Crystal; System; Theory; Remark; E_TS − E_IS, with the adsorbed reactant as initial state [eV]
Rh(cyclo[CCHCHCHCH])(C2H4)2* → Rh(C2H4)2* + cyclo[CCHCHCHCH]* on the Al/Rh-terminated RhAl(110) surface; -; r2SCAN+rVV10//rev-vdW-DF2; the same calculation in rev-vdW-DF2 missed its lab check; 0.61
dissociation of adsorbed Si2H6 into 2 adsorbed SiH3 on Mo(110) at a Cl precoverage of 8.9 nm⁻²; lateral cell area: 1.12 nm²; r2SCAN+rVV10//rev-vdW-DF2; "the same calculation in rev-vdW-DF2 missed its lab check on clean surfaces' barriers; an adsorbed state may be short-lived; the layer rearranges into a higher form than its reference, and a lower one may exist; only an estimate, as no saddle converged"; 1.18